DFT results

Within DD-RSH-CAM, a Cuᵢ center in rutile MgF₂ (No. 136) (remark: a lower state may be missing; a further charge may be stable; this method missed its lab check) is found to have a lower limit of the stable charge states of -1 e.
Within DD-RSH-CAM, a Mn(Ge) center in Ge (remark: a charge may not be stable; a further charge may be stable; this method missed its lab check) is found to have a lower limit of the stable charge states of -2 e.
Within DD-RSH-CAM, an Alᵢ center in 2H-MoSe₂ (No. 194) (remark: a lower state may be missing; a further charge may be stable; this method missed its lab check) is found to have a lower limit of the stable charge states of 0.00 e.
A Ptᵢ center in GaN was studied in HSE06 (remark: a lower state may be missing; a further charge may be stable; this method missed its lab check), where its lower limit of the stable charge states equals 0.00 e.
An Au(Mo) center in 2H-MoS₂ was studied in DD-RSH-CAM (remark: a charge may not be stable; a lower state may be missing), where its lower limit of the stable charge states equals -2 e.
A C(Zr) center in ordered Hf₀.₅Zr₀.₅O₂ (No. 65) was studied in HSE06, where its lower limit of the stable charge states equals -2 e.
A Si(Sb) center in orthorhombic Sb₂Se₃ (at the 4c position, 5 × Se at ⟨d⟩ = 2.84 Å) was studied in HSE06 (remark: not checked against measurements), where its lower limit of the stable charge states equals -1 e.
A Pᵢ center in ordered In₀.₇₅Al₀.₂₅As (No. 215) (alloy with an ordered atomic arrangement) was studied in DD-RSH-CAM (remark: a lower state may be missing; a further charge may be stable; a charge may not be stable; this method missed its lab check), where its lower limit of the stable charge states equals -1 e.
Within r2SCAN+rVV10 with HSE06 band edges, a Niᵢ center in hexagonal BN (remark: a lower state may be missing; a charge may not be stable) is found to have a lower limit of the stable charge states of -2 e.
A Taᵢ center in 4H-SiC was studied in r2SCAN with HSE06 band edges (remark: a lower state may be missing), where its lower limit of the stable charge states equals -1 e.
Within HSE06, a H(F) center in rhombohedral YOF (No. 166) (remark: the carriers may be the host's own; a charge may not be stable) is found to have a lower limit of the stable charge states of -2 e.
Interstitial Cr in zinc-blende CdS (F-43m) was studied in r2SCAN with HSE06 band edges (remark: a lower state may be missing; a further charge may be stable), where its lower limit of the stable charge states equals 0.00 e.
A Mo(Zr) center in TiZrPb₂O₆ (No. 160) was studied in HSE06 (remark: the carriers may be the host's own; a charge may not be stable; a further charge may be stable), where its lower limit of the stable charge states equals -3 e.
Within DD-RSH-CAM, a Cu(Hf) center in ferroelectric orthorhombic HfO₂ (remark: a further charge may be stable; this method missed its lab check) is found to have a lower limit of the stable charge states of -3 e.
Ga on Dy's site in Dy2O3 (Ia-3) (on the 8a site with 6 O neighbours at a mean 2.28 Å) was studied in HSE06 (remark: a further charge may be stable), where its lower limit of the stable charge states equals -2 e.
Within DD-RSH-CAM, an Oᵢ center in cubic CaF₂ (remark: a lower state may be missing; the guest may have taken a host atom's site; this method missed its lab check) is found to have a lower limit of the stable charge states of -2 e.